SrPd₂Bi₂ [P2₁/m] by r2SCAN+rVV10 => theoretical band gap 0.00 eV [measured: SrPd2Bi2 (CaBe2Ge2 type, P4/nmm): band gap 0 eV (a metal, no gap)]
BiZnO₂Cl [P2₁/m] by DD-RSH-CAM with spin-orbit coupling => theoretical band gap 5.32 eV
Bi2TiO5 [Cmc21] by DD-r2SCANH with spin-orbit coupling => theoretical band gap 4.25 eV
Cd2SnSiAs4 [I-4] by G0W0 with spin-orbit coupling => theoretical band gap 0.75 eV